According to PBEsol on HSE06 geometries, F on O's site next to Zr on Hf's site in HfO2 [Pca21] (charge 0, spin 1/2, on the O site with 3 Hf at a mean 2.10 Å, about C1 symmetry, nucleus: Hf with 7 O at 2.06 to 2.25 Å, 3.22 Å from the atom with the most spin) (remark: the electron may be partly the host's own) has a net spin on the atom (in its Voronoi cell) of 0.114 electrons.
According to r²SCAN on HSE06 geometries, the N-vacancy pair (NC–VSi) in 3C-silicon carbide (3C polytype, charge -1, spin 1, about C3v symmetry, nucleus: Si with 4 C at 1.88 to 1.89 Å, 4.66 Å from the atom with the most spin, mean of 6 alike) has a net spin on the atom (in its Voronoi cell) of 0.004 electrons.
According to r²SCAN on HSE06 geometries, the F-Ti pair (FO–TiHf) in ordered Hf0.5Zr0.5O2 [Pc, No. 7] (polar orthorhombic phase, Hf and Zr in alternate (001) planes, charge 0, spin 1/2, on the O site with 2 Hf and 1 Zr at a mean 2.11 Å, about C1 symmetry, nucleus: Hf with 7 O at 2.02 to 2.29 Å, 3.72 Å from the atom with the most spin) has a net spin on the atom (in its Voronoi cell) of 0.003 electrons.
According to PBEsol on HSE06 geometries, Si-site Pd (PdSi) in zincblende Si0.5Ge0.5 (an ordered alloy, charge +1, spin 1/2, about C3v symmetry, nucleus: Ge with 3 Si at 2.39 to 2.42 Å and 1 Pd at 2.45 Å, 4.06 Å from the atom with the most spin, mean of 3 alike) (remark: sensitive to the k-mesh) has a net spin on the atom (in its Voronoi cell) of 0.033 electrons.
According to PBEsol on HSE06 geometries, the Ga-Mn pair (Ga_Si–Mn_i) in c-silicon (charge 0, spin 2, about Cs symmetry, nucleus: Si with 4 Si at 2.33 to 2.42 Å and 1 Mn at 2.49 Å, 2.49 Å from the atom with the most spin, mean of 2 alike) has a net spin on the atom (in its Voronoi cell) of 0.074 electrons.
According to PBEsol on HSE06 geometries, N on O's site next to Si on La's site in hexagonal La2O3 [P-3m1] (charge -1, spin 1/2, on the O site with 4 La at a mean 2.39 Å, about C1 symmetry, nucleus: La with 7 O at 2.33 to 2.85 Å, 3.76 Å from the atom with the most spin) (remark: this charge is never the stable one; the cell is far too small for this state) has a net spin on the atom (in its Voronoi cell) of 0.110 electrons.
According to HSE06, the F-F pair (FO–FO) in cubic yttrium oxide [Ia-3, No. 206] (charge +1, spin 1/2, about C1 symmetry, nucleus: Y with 4 O at 2.19 to 2.30 Å and 2 F at 2.32 to 2.42 Å, with the most spin) (remark: this charge is never the stable one) has a net spin on the atom (in its Voronoi cell) of 0.147 electrons, a net s spin on the atom (in its PAW sphere) of 0.010 electrons, a net p spin on the atom (in its PAW sphere) of 0.032 electrons, a net d spin on the atom (in its PAW sphere) of 0.064 electrons and a net f spin on the atom (in its PAW sphere) of 0.004 electrons.
According to PBEsol on HSE06 geometries, Al-site Au (AuAl) in 2H-aluminum nitride (charge +2, spin 1, about C3v symmetry, nucleus: Al with 4 N at 1.86 to 1.92 Å, 1.92 Å from the atom with the most spin, mean of 3 alike) has a net spin on the atom (in its Voronoi cell) of 0.001 electrons.
At the r²SCAN on HSE06 geometries level, Zr-site Co (CoZr) in monoclinic zirconia (charge -1, spin 2, about C1 symmetry, nucleus: Zr with 7 O at 2.05 to 2.29 Å, 3.82 Å from the atom with the most spin) shows a net spin on the atom (in its Voronoi cell) of 0.011 electrons.